Calculated properties

crystal	space group	case	theory	remark	result
interstitial Zn in amorphous Al2O3	-	total charge +1, E_F halfway between the band edges, sample mean over cells with the metal at each cell's lowest-energy site	r2SCAN meta-GGA	not checked against measurements; a learned potential made the glass	formation energy in the Zn-rich limit (bulk Zn reference) 1.61 eV; insertion energy relative to an isolated Zn atom 0.14 eV
hydrogenated amorphous silicon, with 10% H (modelled as H12Si108)	-	one HF molecule, at one cell's lowest site, centred 2.31 Å from the nearest atom of the undisturbed glass, closest contact H to H 1.51 Å	PBE0-D3(BJ) on r2SCAN+rVV10 geometries	not checked against measurements; a learned potential made the glass; for the intact gas, which may also react with the glass	E_sol (vs. free gas, < 0 if bound) -0.29 eV
Ti2AlC	P63/mmc	cobalt-for-aluminum substitution	PBEsol on r2SCAN geometries	not checked against measurements	heat of solution of cobalt (references: bulk Co and bulk Al) 2.08 eV
ruthenium aluminide	Pm-3m	copper-for-ruthenium substitution	PBEsol on r2SCAN geometries	not checked against measurements	heat of solution of copper (references: bulk Cu and bulk Ru) 0.23 eV
tantalum nitride	P-6m2	interstitial boron, minimum-energy position, for B2H6 decomposing to dissolved B and free H2	r2SCAN+rVV10 on rescaled r2SCAN geometries	not checked against measurements	solution energy without ZPE correction 5.62 eV; solution energy E_sol with r²SCAN ZPE 5.31 eV
glassy Si3N4	-	one Kr atom, most stable site in a single supercell, center 2.68 Å from the nearest unperturbed host atom, shortest guest–host distance d(Kr–Si) = 2.77 Å	r2SCAN+rVV10	not checked against measurements; a learned potential made the glass	E_sol (vs. free gas, < 0 if bound) 1.63 eV; solution-energy zero-point correction ΔE_ZPE 0.03 eV
TiTaN2	I41/amd	nickel-for-tantalum substitution, atomically ordered alloy	RPBE on r2SCAN geometries	not checked against measurements	heat of solution of nickel (references: bulk Ni and bulk Ta) 1.76 eV
an extra Sc atom in hydrogenated amorphous silicon carbonitride (SiCN:H) with 39% H	-	charge +3, Fermi level at mid-gap, mean over cells' lowest sites	HSE06 on r2SCAN geometries	not checked against measurements; the glass is a bond-switching model; the glass settled further in some cells	insertion energy relative to an isolated Sc atom -0.99 eV
single Sr atom inserted into an organosilicate glass network (SiCOH) with a 2:3 ratio of methyl groups to Si atoms	-	net charge 0, mean of per-cell minimum-energy sites	DD-PBE0 on r2SCAN geometries	not checked against measurements; the glass is a bond-switching model	insertion energy relative to an isolated Sr atom -1.26 eV
titanium nitride	Fm-3m	copper-for-titanium substitution, Δμ_i ≤ 0 and vacancy E_f ≥ 0 as the only bounds on the rich limits, no limits from other compounds	PBEsol on r2SCAN geometries	not checked against measurements	solution energy of Cu under Ti-rich conditions, relative to bulk Cu 3.80 eV; solution energy of Cu under N-rich conditions, relative to bulk Cu 1.26 eV
an extra K atom in amorphous Si3N4	-	charge +1, Fermi level at mid-gap, mean over cells' lowest sites	PBEsol on r2SCAN geometries	not checked against measurements; a learned potential made the glass; the guest binds to a flaw of the glass in some cells; the glass settled further in some cells	formation energy in the K-rich limit (bulk K reference) -0.63 eV; insertion energy relative to an isolated K atom -1.56 eV
amorphous SiO2 of low density	-	one NH3 molecule, at one cell's lowest site, centred 2.32 Å from the nearest atom of the undisturbed glass, closest contact H to O 1.94 Å	r2SCAN+rVV10	not checked against measurements; the glass is a bond-switching model	E_sol (vs. free gas, < 0 if bound) -0.68 eV; solution-energy zero-point correction ΔE_ZPE 0.17 eV
hydrogenated amorphous silicon carbon nitride (SiCN:H) with 39 at.% H (model composition Si36N22C28H54)	-	one HF molecule, most stable site in a single supercell, center 2.25 Å from the nearest unperturbed host atom, shortest guest–host distance d(H–N) = 1.53 Å	rev-vdW-DF2 on r2SCAN+rVV10 geometries	not checked against measurements; the glass is a bond-switching model; for the intact gas, which may also react with the glass	E_sol (vs. free gas, < 0 if bound) -0.74 eV
glassy ZrO2	-	one He atom, most stable site in a single supercell, center 2.34 Å from the nearest unperturbed host atom, shortest guest–host distance d(He–O) = 2.43 Å	r2SCAN on r2SCAN+rVV10 geometries	not checked against measurements; a learned potential made the glass	E_sol (vs. free gas, < 0 if bound) 0.27 eV
scandium trialuminide	Pm-3m	rhodium-for-aluminum substitution, Δμ_i ≤ 0 and vacancy E_f ≥ 0 as the only bounds on the rich limits, no limits from other compounds	PBEsol on r2SCAN geometries	not checked against measurements	solution energy of Rh under Al-rich conditions, relative to bulk Rh -1.20 eV; solution energy of Rh under Sc-rich conditions, relative to bulk Rh -1.83 eV
interstitial Al in amorphous Ta39Al14N47	-	largest-void insertion with ionic relaxation, mean of the per-site values	RPBE on r2SCAN geometries	not checked against measurements; a learned potential made the glass	formation energy in the Al-rich limit (bulk Al reference) 0.92 eV
interstitial Mg in amorphous MgAl2O4	-	total charge +2, E_F halfway between the band edges, sample mean over cells with the metal at each cell's lowest-energy site	DD-PBE0 on r2SCAN geometries	not checked against measurements; a learned potential made the glass	insertion energy relative to an isolated Mg atom -4.15 eV
tungsten mononitride	Pm-3m	cobalt-for-tungsten substitution, Δμ_i ≤ 0 and vacancy E_f ≥ 0 as the only bounds on the rich limits, no limits from other compounds	r2SCAN meta-GGA	not checked against measurements	solution energy of Co under W-rich conditions, relative to bulk Co 2.05 eV; solution energy of Co under N-rich conditions, relative to bulk Co 1.10 eV
tantalum carbide	Fm-3m	aluminum-for-tantalum substitution	optB86b-vdW on r2SCAN geometries	not checked against measurements	heat of solution of aluminum (references: bulk Al and bulk Ta) 1.62 eV
glassy InGaZnO4	-	one H2O molecule, most stable site in a single supercell, center 2.33 Å from the nearest unperturbed host atom, shortest guest–host distance d(H–O) = 1.48 Å	rev-vdW-DF2 on r2SCAN+rVV10 geometries	not checked against measurements; a learned potential made the glass; bonds of the glass change; for the intact gas, which may also react with the glass	E_sol (vs. free gas, < 0 if bound) -1.00 eV
RuTi	Pm-3m	Al on Ru's site, rich limits set by the pure elements or spontaneous vacancies, ignoring other compounds	PBEsol on r2SCAN geometries	not checked against measurements	solution energy of Al under Ru-rich conditions, relative to bulk Al 0.92 eV; solution energy of Al under Ti-rich conditions, relative to bulk Al -0.59 eV
aluminum	Fm-3m	vacancy-trapped nitrogen, vacancy creation plus N insertion from a N2 gas reservoir, N–Al coordination number 4	RPBE on rescaled r2SCAN geometries	not checked against measurements; a site further from the vacancy may bind it more	solution energy without ZPE correction 0.26 eV; solution energy E_sol with r²SCAN ZPE 0.29 eV
p-OSG (SiCOH) with 2 CH3 per 3 Si (cell composition Si27C18O45H54)	-	one Ar atom, most stable site in a single supercell, center 2.88 Å from the nearest unperturbed host atom, shortest guest–host distance d(Ar–H) = 3.01 Å	r2SCAN+rVV10	not checked against measurements; the glass is a bond-switching model	E_sol (vs. free gas, < 0 if bound) -0.20 eV; solution-energy zero-point correction ΔE_ZPE 0.01 eV
glassy HfAl2O5	-	one H2O molecule, most stable site in a single supercell, center 2.1 Å from the nearest unperturbed host atom, shortest guest–host distance d(H–O) = 1.38 Å	PBE0-D3(BJ) on r2SCAN+rVV10 geometries	not checked against measurements; a learned potential made the glass; bonds of the glass change; for the intact gas, which may also react with the glass	E_sol (vs. free gas, < 0 if bound) -0.44 eV